First-principles data

RuNiAl3 (I4mm), (110) surface, 4.3 Å film by r2SCAN => γ_surf 1.80 J/m^2